HSE predicts that interstitial hydrogen near the interface of an Al2O3 layer on In-terminated InAs(001) (2.0 Å into the InAs from interface 2, the lower cation-terminated (001) face of InAs against Al2O3, bonded to 1 As at charge +1, bonded to 1 In at charge -1) (remark: one site in one model; one charge is only metastable; includes a wider rearrangement of the stack; not converged with the cell's size; this method missed its lab check) has a (+1/0) charge transition level above the VBM of InAs of 1.56 eV, a distance below the InAs CBM of the Fermi level at which charge states +1 and 0 have equal formation energy of -1.31 eV, a +1/0 trap level above the valence band edge of amorphous Al2O3 of 3.38 eV, a conduction band minimum of amorphous Al2O3 minus the (+1/0) charge transition level of 2.06 eV, a (+1/-1) charge transition level above the VBM of InAs of 1.01 eV and a distance below the InAs CBM of the Fermi level at which charge states +1 and -1 have equal formation energy of -0.76 eV.